{"formula": "Mg substituting for one Si atom in the topmost atomic layer of Si-terminated C54 TiSi2(111)", "case": "lattice constants ordered a < b < c, magnesium displaced from the site upon relaxation", "xc": "r²SCAN+rVV10 on rescaled rev-vdW-DF2 geometries", "remark": "the same calculation in rev-vdW-DF2 missed its lab check on pure metals; the clean surface is partly reconstructed", "substitution energy E_sub (Mg on the Si site, elemental solid reference states) [eV]": 0.30, "seg. energy (ref. like site at depth 4.4 Å, negative favors this site) [eV]": -1.08}
{"formula": "rutile magnesium difluoride", "sg": "P42/mnm", "case": "sulfur-on-fluorine substitution (S_F)", "xc": "r²SCAN with HSE06 band edges", "remark": "an unsure finite-size correction; a charge may not be stable; the host's gap may be too narrow; this method missed its lab check", "transition level ε(+/2+) measured from the VBM [eV]": 2.81, "transition level ε(+/2+) measured down from the CBM [eV]": 6.66}
{"formula": "the reaction Rh(acac)(cod)* → Rh(cyclo[CH2CH2CHCHCH2CHCHCH])(acac)* + H* on Rh(111) precovered with 5.7 NH per nm²", "case": "1.57 nm² cell, acac: acetylacetonate, cod: 1,5-cyclooctadiene", "xc": "harmonic transition-state theory on rev-vdW-DF2", "remark": "this method missed its lab check on clean surfaces' barriers; may be too fast, as any rise to the separated fragments isn't counted", "log10(k_f/s⁻¹) at 200 °C": -3.7, "log10(k_f/s⁻¹) at 300 °C": -1.2, "log10(k_f/s⁻¹) at 400 °C": 0.6, "log10 of the reactive uptake coefficient at 300 °C, excluding site blocking by the layer": -8.9}
{"formula": "EtSH adsorbed on bare monoclinic HfO2(001)", "case": "molecularly adsorbed at 0.95 per nm²", "xc": "RPA+rSE@PBEsol//r²SCAN+rVV10", "remark": "not checked against measurements; the surface is metastable, as it has a lower form; at best metastable, as a reacted form is lower in r2SCAN+rVV10", "electronic adsorption energy ΔE_ads, exothermic negative [eV]": -1.28}
{"formula": "a free-standing (101) film of 4 cation layers cut from anatase (I41/amd) TiO2", "case": "2×1 cell, with 1 × (O replaced by 2 F) on each face per 39 Å² cell", "xc": "r²SCAN+rVV10", "remark": "not checked against measurements", "E_surf (mean of both faces, relative to the crystal and free HF and H2O at 0 K) [J m⁻²]": 0.20, "E(products) − E(reactants) per O replaced by 2 F when the clean slab reacts with HF and liberates H2O [eV]": -1.551, "magnitude of the vacuum-level step across the film [eV]": 0.00, "change in ionization potential relative to the bare film (from the bulk VBM, averaged over both surfaces) [eV]": 1.04}
{"formula": "S substituting for Ru at the coincidence interface of RuAl(110) with Ti-terminated TiN(111)", "case": "substituting on the most open Ru site, one solute atom per 1.64 nm², matched at 13:21 surface cells, rotated by 11.3°, TiN strained by 1.7% and -1.2%", "xc": "DFT-r2SCAN", "remark": "not checked against measurements; an idealized interface, with no sites tried inside the TiN", "segregation energy relative to a substitutional site in bulk RuAl (negative = favorable segregation) [eV]": -1.36}
{"formula": "indium gallium zinc oxide", "sg": "P2/m", "case": "nitrogen interstitial defect (N_i), Ga and Zn ordered in rows, charge +1, spin 1, about Cs symmetry, nucleus: Ga with 5 O at 1.87 to 2.11 Å, 2.59 Å from the atom with the most spin", "xc": "r²SCAN on HSE06 geometries", "remark": "this charge is never the stable one", "C_Q(⁶⁹Ga) [MHz]": 12.5, "spin density integrated over the atom's Voronoi cell [electrons]": 0.008}
{"formula": "rutile TiO2 with 4 Al_Ti and 2 V_O per 8-f.u. cell", "case": "lowest-energy arrangement identified, unstressed, P1, a ≤ b in the ideal rutile setting, single-domain constant-strain response at 0 K", "xc": "r²SCAN+rVV10 with PBEsol's Born charges and ε∞", "remark": "this method missed its lab check; the rutile cell is probably only metastable; undoped rutile TiO2 comes out much too soft", "average static dielectric constant": 23.3, "static ε_r (E ∥ a)": 25.1, "static dielectric constant along b": 26.1, "static permittivity parallel to the c axis": 18.6}
{"formula": "Sc(Me-amd)2 adsorbed on Al/Sc-terminated Al3Sc(111)", "case": "Me-amd: N,N'-dimethylacetamidinate", "xc": "rev-vdW-DF2", "adsorbate net charge from Bader charge analysis [e]": 0.34, "work function shift on adsorption at 1 adsorbate per 2.03 nm² [eV]": -0.83, "upper end of the adsorbate's harmonic vibrational spectrum [cm^-1]": 3062}
{"formula": "carbon", "sg": "P63/mmc", "case": "graphite-type, tensile axis ∥ [10-10], all other σ_ij = 0", "xc": "optB88-vdW", "remark": "the same calculation in r2SCAN+rVV10 missed its lab check", "tensile σ_ideal (first true-stress peak) [GPa]": 99.6}
{"formula": "gaseous n-C3F7OCF=CF2", "case": "name: perfluoro(propyl vinyl ether)", "xc": "ωB97M-V//ωB97X-D3(BJ)", "carbon 2p content of the orbital vacated by vertical electron removal [%]": 56, "fluorine 2p content of the orbital vacated by vertical electron removal [%]": 29, "oxygen 2p content of the orbital vacated by vertical electron removal [%]": 6, "fraction of the vertically ionized orbital outside the occupied free-atom shells [%]": 8, "r_rms (ionized orbital, vertical ionization) [Å]": 1.5}
{"formula": "initially clean NiSi(010) (Pnma setting, b the shortest axis) after adsorption of 7.1 Cl/nm²", "case": "lateral cell area of 1.13 nm²", "xc": "r²SCAN+rVV10", "remark": "a rebuilt layer, which a real surface needn't reach; from a provisional projection; the starting surface has a lower form", "Cl-Si ICOHP (avg.), added Cl attached to 1 Si [eV]": -7.07, "mean chlorine–silicon bond order (ICOBI) for added chlorine bound to 1 Si": 0.87}
{"formula": "initially clean Pd(110) after adsorption of 14.0 Cl atoms per nm²", "case": "removal of one surface atom as PdCl2(g), lateral cell area of 0.86 nm²", "xc": "rev-vdW-DF2//r²SCAN+rVV10", "remark": "not checked against measurements; a rebuilt layer, which a real surface needn't reach; an upper bound; its electronic state is in doubt; r2SCAN+rVV10's magnetism here may be an artefact", "energy of removal at the most favourable site found, using surface ligands where any are needed [eV]": 3.70}
{"formula": "gas-phase dissociative ionization e⁻ + InMe(O2CH) → In(O2CH) + CH3⁺ + 2 e⁻", "xc": "B2GP-PLYP-D3(BJ)//ωB97X-D3(BJ)", "remark": "not checked against measurements", "thermochemical threshold at 0 K [eV]": 10.39}
{"formula": "a-In–Ga–Zn–O with cation ratio In:Ga:Zn = 3:1:1", "case": "O atom (bonded to 2 In, 1 Ga and 1 Zn; 2.85 Å from the defect) (the higher in shift of 2 such) at an O vacancy holding one H (charge -1; as H on metal; the missing O was bonded to 3 In; nearest metals In at 1.8 Å, In at 1.9 Å, In at 2.1 Å, Ga at 3.5 Å and In at 3.7 Å)", "xc": "DFT-r2SCAN", "remark": "not checked against measurements; a learned potential made the glass; it may ionize in a larger cell; metals trap two of the electrons, and in HSE06 such forms are almost never as stable as charge +1; without the cell's charged background, about 0.2 eV higher per unit of positive charge; with the core hole its sign may differ", "O 1s XPS binding energy shift (initial-state approximation) referenced to the mean of all O sites in the defect-free film [eV]": 0.19, "O 1s binding energy shift in the initial-state approximation, relative to the same atom without the defect [eV]": -0.05}
{"formula": "first transition state in the aqueous cleavage of the Si-O bond of Si(OH)3-OSiH3 (a cluster model of SiO2) by water (helped by F⁻)", "case": "3 further explicit waters, etchant at 1 mol/L, associative path; at this point: Si-O forms and H transfer", "xc": "ωB97M-V/SMD//B3LYP-D4", "Si-O Wiberg bond order (bond to the leaving group)": 0.63, "IAO atomic charge at the Si centre [e]": 1.89, "IAO partial charge of the leaving oxygen atom [e]": -1.02, "Si-O Wiberg bond order (forming bond)": 0.23}
{"formula": "α-gallium sesquioxide", "case": "tantalum-on-gallium substitution (Ta_Ga), 1×10²⁰ cm⁻³ of defects in the +2 charge state, neglecting phonon-carrier scattering", "xc": "HSE06 (partly with r²SCAN force constants) + T-matrix and Boltzmann transport", "remark": "the same calculation in r2SCAN missed its lab check on dopants that give free carriers; the defect's scattering is probably a little low", "mode-averaged phonon-defect scattering rate at 1.5 THz with only the interatomic force constants (IFCs) perturbed [ns⁻¹]": 1.4, "mode-averaged phonon-defect scattering rate at 2 THz with only the interatomic force constants (IFCs) perturbed [ns⁻¹]": 5.7, "mode-averaged phonon-defect scattering rate at 3 THz with only the interatomic force constants (IFCs) perturbed [ns⁻¹]": 60, "mode-averaged phonon-defect scattering rate at 4 THz with only the interatomic force constants (IFCs) perturbed [ns⁻¹]": 85, "mode-averaged phonon-defect scattering rate at 6 THz with only the interatomic force constants (IFCs) perturbed [ns⁻¹]": 69, "mode-averaged phonon-defect scattering rate at 8 THz with only the interatomic force constants (IFCs) perturbed [ns⁻¹]": 130}
{"formula": "Ge(001)-(2×1):H surface, apart from the reacting sites", "case": "reaction SiH2Cl* + H* → SiH2* + HCl(g) (elimination from an adsorbed fragment; the group's Cl leaves with the other site's H) at neighbouring atoms of two dimers in one row (Ge-SiH2Cl and Ge-H), 2.56 nm² slab cell", "xc": "rev-vdW-DF2//r²SCAN+rVV10", "remark": "not checked against measurements", "energy of reaction to the separated products, best of the sites examined [eV]": 1.64}
{"formula": "the aqueous cleavage of the Si-Si bond of SiH2(OH)-SiH2CH3 (a cluster model of carbon-doped silicon) by F⁻", "case": "3 further explicit waters, etchant at 1 mol/L, an alternative to the lowest path found, associative path", "xc": "r²SCAN-D4/SMD//B3LYP-D4", "remark": "this method missed its lab check; rough, as a constrained structure stands in for a saddle", "Gibbs free energy barrier at 25 °C (largest rise from the reactants or any preceding minimum) [kJ mol⁻¹]": 92.7}
{"formula": "reaction RhH* + H* → Rh* + H2* on Si-terminated MnP-type RhSi(011) (axes b < a < c)", "xc": "rev-vdW-DF2", "remark": "the saddle is only one stage's, and another may be higher; DFT didn't follow the whole path", "d(Rh–H) at the transition state for the bond being cleaved [Å]": 1.64, "H–H distance at the transition state (forming bond) [Å]": 1.24, "imaginary frequency of the transition state (magnitude, rigid slab) [cm^-1]": 288, "net adsorbate charge at the transition state from Bader analysis [e]": -0.51, "ZPE difference between transition state and initial state [eV]": -0.12}
{"formula": "substitutional N on the O site in amorphous In-Zn-O (In:Zn = 1:5)", "case": "at the oxygen position bound to zinc at 2.02, 2.04 and 2.05 Å and to indium at 2.30 Å before defect formation", "xc": "DD-PBE0", "remark": "a learned potential made the glass; not checked against measurements, and a related check on crystals missed; one site in one model", "reaction energy ΔE for V_O (charge 0) + ½N2 → filled site (charge -1) with E_F at the conduction band minimum (negative if favourable) [eV]": -0.24, "reaction energy ΔE for V_O (charge +2) + ½N2 → filled site (charge -1) with E_F at the conduction band minimum (negative if favourable) [eV]": -0.68}
{"formula": "β-Si3N4(0001) with 6.0 OH and 6.0 NH per nm²", "case": "reaction RuCpEt(CO)2 → Ru(C5H5)Et(CO)* + CO (RuCpEt(CO)2 = dicarbonyl(cyclopentadienyl)(ethyl)ruthenium), 1.50 nm² cell", "xc": "r²SCAN+rVV10", "remark": "the slab has a lower form", "d_TS(Ru–O) of the bond formed in the reaction [Å]": 2.50, "d_TS(Ru–C) of the bond cleaved in the reaction [Å]": 2.54, "TS imaginary frequency (lower bound) [cm^-1]": 99}
{"formula": "wurtzite gallium mononitride", "sg": "P63mc", "case": "titanium interstitial defect (Ti_i), total spin moment of 0 μB in the +4 charge state and 1 μB in the +3 charge state", "xc": "DFT-HSE06", "remark": "an unsure charge correction; such barriers missed their lab check, and real ones can be far lower", "Marcus barrier for electron capture in charge state +4 [eV]": 1.14, "classical hole capture barrier at charge +3 from the configuration coordinate diagram [eV]": 0.00, "Marcus-theory energy barrier to hole capture, initial charge +3 [eV]": 0.00}
{"formula": "polar Pca2₁ phase of HfO2 with 12.5 cat.% Sc and 12.5 cat.% Ta", "case": "at zero stress, one Hf24Sc4Ta4O64 SQS realization, spatially uniform switching, roles of polar and spacer layers exchanged", "xc": "r²SCAN+rVV10", "average anion displacement during polarization switching, measured against the cations [Å]": 0.572, "path-averaged effective charge of an anion [e]": -1.95}
{"formula": "vacancy on the O sublattice at the 180° ferroelectric domain wall on (010) in polar orthorhombic (Pca2₁) Hf0.5Zr0.5O2", "case": "with the tetragonal pattern reversed and the polar layers in register, which is locally Pbca, cations ordered in planes that alternate along c, at +1% biaxial strain across the polar axis, charge +2, defect at (0.25, 0.75, 0.25) of the non-polar parent's cell, 3-fold O site, one defect per 53 Å² of wall, wall moving with oxygen crossing the cation plane", "xc": "PBEsol on r²SCAN+rVV10 geometries", "remark": "not checked against measurements; uncorrected for its images' field, which can attract the wall", "activation energy for the domain wall to step through the defect (easier direction) [eV]": 0.895, "E_b (wall step through the defect, harder direction) [eV]": 1.009, "overall migration barrier of the domain wall past the defect in the easier direction [eV]": 1.044, "maximum cumulative energy rise as the domain wall passes the defect, harder direction [eV]": 1.044}
{"formula": "CF3COOH on Si(100)-(2×1) with each dimer atom capped by a single H", "case": "coverage 0.85 per nm², reacted: 1 of its O on 1 Si, 1 of its C on 1 Si, inserted into a surface bond, and in the surface 1 Si-Si bond opened", "xc": "RPBE-D3//r²SCAN+rVV10", "remark": "not checked against measurements; other products may be lower", "adsorption energy with surface reaction, referenced to the gas-phase molecule (exothermic negative) [eV]": -0.56}
{"formula": "clean Mo(110)", "case": "reaction Mo-[C3H7Si]* + MoCl5 → Mo-MoCl4* + [C3H7Si]Cl at a full inhibitor layer of trichloro(propyl)silane (bound by Si(nPr)Cl3 → SiC3H7* + 3 Cl*; 2.0 per nm²), lateral cell area: 1.54 nm²", "xc": "r²SCAN+rVV10", "remark": "not checked against measurements; other bonds change too", "ΔE, separated reactants → adsorbed products [eV]": -1.79, "energy of the separated products relative to the separated reactants [eV]": 0.31}
{"formula": "amorphous HfO2 film on amorphous Al2O3", "case": "Al atom (bonded to 4 O at 1.73 to 1.85 Å; 2.0 Å from the defect's centre; 1.4 Å into the amorphous Al2O3 from the interface) at an O vacancy (charge +2; 0.5 Å into the amorphous Al2O3 from the interface) in a stack", "xc": "PBEsol ΔSCF on HSE06 geometries", "remark": "atoms' shifts narrowly missed their lab check; one small model of the interface; includes a wider rearrangement of the stack; the frozen core made Al's shifts 12% off in test molecules", "Al 2p CLS vs. the same atom with the defect absent [eV]": 0.94, "initial-state Al 2p binding energy shift relative to the same atom in the defect-free structure [eV]": 0.97, "core-hole screening contribution to the Al 2p shift with respect to the same atom in the absence of the defect [eV]": -0.03}
{"formula": "surface formed by adsorbing HF on bare GaAs(110) at an areal density of 0.7 nm⁻²", "case": "removal of one surface atom as GaF(g), lateral cell area of 1.35 nm²", "xc": "r²SCAN+rVV10", "remark": "not checked against measurements; an upper bound", "energy of removal at the most favourable site found, using surface ligands where any are needed [eV]": 2.72}
{"formula": "the gas-phase protolysis SiH3N(CH3)2 + N2H4 → SiH3NHNH2 + HN(CH3)2", "xc": "PBE0-D3(BJ)//ωB97X-D3(BJ)", "ΔH_rxn at 298 K [kJ mol⁻¹]": 1.9}
{"formula": "gas-phase reaction CH3C(O)OH + cyclo[OSiH2OSiH2OSiH2OSiH2] → CH3C(O)OSiH2OSiH2OSiH2OSiH2OH", "case": "second reactant: a molecular model of a siloxane ring of four Si; surface modeled: silica", "xc": "ωB97X-D3(BJ)", "ΔS‡ (298 K, 1 bar, singlet path, vs. separated reactants) [J/(mol K)]": -192.1, "ZPE correction to the singlet barrier height measured from the isolated reactants [kJ mol⁻¹]": 2.9}
{"formula": "scission of surface-bound Ti(NH3)I2 into surface-bound TiI2 and NH3 on the N/Ti termination of TiN(100)", "xc": "RPBE//rev-vdW-DF2", "remark": "this method puts whole depositions too far uphill", "surface reaction energy ΔE, each adsorbate in its own cell [eV]": 0.17}